First-principles data

Formula; Case; Theory; Au–Te nearest-neighbour bond length for charge +3 [Å]; Au–Te nearest-neighbour bond length for charge +1 [Å]; Au–Bi nearest-neighbour bond length for charge -1 [Å]
rhombohedral dibismuth tritelluride; gold interstitial; HSE06; 2.59; 2.61; 2.69